DFT results

Formula; System; Theory; Remark; Result
(101)-oriented alpha-cristobalite SiO2 with a silanol number of 4.9 OH/nm2 (all single silanols); reaction O-H* + SiH3Me → O-SiH2Me* + H2 (first ligand exchange), cell area 1.63 nm²; r²SCAN+rVV10; -; "highest occupied level of the slab (before the step, relative to vacuum) -8.31 eV; lowest unoccupied level of the slab (before the step, relative to vacuum) -1.59 eV; change in the cell's outward dipole (at the transition state, from the surface before the step) 0.00 e Å"
Si(100)-(2×1):OH,H (1 OH + 1 H per dimer, all OH on one side of the row); "reaction O-H* + O-InMe2* → (O)2InMe* + CH4 (later ligand exchange; following O-H* + InMe3 → O-InMe2* + CH4; the grafted In is bonded to one O and one OH of the surface), cell area 1.18 nm²"; r²SCAN+rVV10; its k-points omit Γ, so the gap may be too wide; "highest occupied level of the slab (before the step, relative to vacuum) -4.66 eV; lowest unoccupied level of the slab (before the step, relative to vacuum) -3.16 eV; highest occupied level of the slab (after the step, with any gaseous product gone, relative to vacuum) -4.46 eV"
(100)-oriented Si0.5Ge0.5 with a 2×1 surface whose dimer atoms each carry one Cl; "etch step (*Si)GeCl3 + *Si-Cl → *Si-*Si + GeCl4(g), where the two that stay were already bonded before the step (GeCl4 leaving, with a neighbour's Cl; once the site has reacted with 2 HCl), four-coordinate Ge site, Ge-Cl = 2.15/2.16/2.16 Å and Ge-Si = 2.45 Å in the initial state, 2.45 Å bond dissociates, 1.22 nm² periodic cell"; r²SCAN+rVV10; "includes the strain of a crowded layer; its k-points omit Γ, so the gap may be too wide; may include the relief of strain in an etched pit; one random arrangement of the alloy"; "highest occupied level of the slab (after the step, with any gaseous product gone, relative to vacuum) -6.29 eV; lowest unoccupied level of the slab (after the step, with any gaseous product gone, relative to vacuum) -5.24 eV"
β-Si3N4(0001) functionalized with 6.0 NH2 and 6.0 NH per square nanometer; "reaction Ta-N-H* + BCl3 → Ta-N-BCl2* + HCl (next cycle's ligand exchange; following N-H* + TaCl5 → N-TaCl4* + HCl and then N-TaCl4* + NH3 → N-TaCl3(NH2)* + HCl and then N-TaCl3(NH2)* + NH3 → N-TaCl2(NH2)2* + HCl and then N-TaCl2(NH2)2* + NH3 → N-TaCl(NH2)3* + HCl and then N-TaCl(NH2)3* + NH3 → N-Ta(NH2)4* + HCl; the grafted Ta is bonded to one NH of the surface), cell area 1.50 nm²"; r²SCAN+rVV10; -; "highest occupied level of the slab (before the step, relative to vacuum) -4.37 eV; lowest unoccupied level of the slab (before the step, relative to vacuum) -0.98 eV; highest occupied level of the slab (after the step, with any gaseous product gone, relative to vacuum) -4.95 eV; lowest unoccupied level of the slab (after the step, with any gaseous product gone, relative to vacuum) -2.05 eV"
Ge(110) with a single hydrogen atom chemisorbed on each first-layer germanium atom; etch step (*Ge)(*GeH)2GeH + F2(g) → (*Ge)(*GeH)2GeF + HF(g) (F2 replacing H), cell area 1.36 nm²; r²SCAN+rVV10; its k-points omit Γ, so the gap may be too wide; "highest occupied level of the slab (before the step, relative to vacuum) -4.97 eV; lowest unoccupied level of the slab (before the step, relative to vacuum) -2.84 eV; highest occupied level of the slab (after the step, with any gaseous product gone, relative to vacuum) -5.18 eV; lowest unoccupied level of the slab (after the step, with any gaseous product gone, relative to vacuum) -3.05 eV"
α-Al2O3(0001) hydroxylated to 15.3 bridging OH/nm²; "reaction O-H* + O-B(OH)2* → (O)2B(OH)* + H2O (condensation; following O-H* + BCl3 → O-BCl2* + HCl and then O-BCl2* + H2O → O-BCl(OH)* + HCl and then O-BCl(OH)* + H2O → O-B(OH)2* + HCl; the grafted B is bonded to one O of the surface), cell area 1.37 nm²"; r²SCAN+rVV10; -; "highest occupied level of the slab (before the step, relative to vacuum) -5.78 eV; lowest unoccupied level of the slab (before the step, relative to vacuum) -0.68 eV; change in the cell's outward dipole (at the transition state, from the surface before the step) -0.27 e Å"